Computed values

Hf10CuSb5 [I422] by DFT-r2SCAN => states at Fermi level with spin-orbit coupling 0.49 per eV per atom
MgZrIrPd [F-43m] by DFT-r2SCAN => states at Fermi level with spin-orbit coupling 0.54 per eV per atom
TaPdGa [I4mm] by DFT-r2SCAN => states at Fermi level with spin-orbit coupling 0.38 per eV per atom
Pd₂Pt₃In [Fddd] by DFT-r2SCAN => states at Fermi level with spin-orbit coupling 0.69 per eV per atom